DFT results

According to r²SCAN, RuN6C2 (Fmm2) has a ρ of 2.32 g cm⁻³, a decomposition energy (negative if stable) of 88 meV atom⁻¹ and an E_coh per atom of 5.50 eV atom⁻¹. At the r²SCAN level, GaTaF6 (R-3) shows a net magnetic moment μ of 0.0 Bohr magnetons per atom. According to PET-MAD corrected by r2SCAN, by classical dynamics, Ag14Sb12O37 (R-3) has an activation energy of silver self-diffusion in the defect-free crystal from molecular dynamics with a DFT-corrected interatomic potential of 0.13 eV and a log₁₀ D*_Ag (600 K, perfect crystal, value or upper limit) of -5.20 log₁₀ of cm²/s. According to the study of a defect (r2SCAN, against HSE06's band edges, with one trapped carrier's self-interaction removed), Mg on Sc's site in YScS3 (Fddd) has an E_form (mid-gap Fermi level, growth conditions favoring the defect) of 0.42 eV. At the r²SCAN level, a Va(Ni)^{×} center in Ni3Zr3Sb4 (I-43d) (nickel chemical potential at its upper limit) shows an energy of formation of 1.2 eV. At the r2SCAN+rVV10 level, Ti5Na2B12 (R-3m) shows a calculated band gap of 0.0 eV. According to r²SCAN, WHf7Sc8N16 (R-3m) has a formation energy from the elements of -2.0 eV atom⁻¹. At the r²SCAN level, the (10-10) facet of Cr3N4 (P-6m2) shows a specific surface energy of 2.0 J/m2.